Simulation summary

At the r2SCAN+rVV10 level, a surface Ru atom (bonded to 2 H and 9 Ru, and to O of the adsorbate; level with the adsorbate-free surface's top heavy atom; one of 2 alike) beside intact adsorbed O3 on ruthenium (0001) bearing a complete H adlayer in the fcc positions (coverage 0.99 × 10¹⁴ cm⁻²) (remark: at best metastable, as a reacted form is lower; a bond of the surface opens) shows a bond length d(Ru-H) of 1.89 Å, a min. Ru-Ru bond distance of 2.60 Å, a longest Ru–Ru bond of 2.76 Å and a r(Ru_surf–O_ads) of 2.33 Å.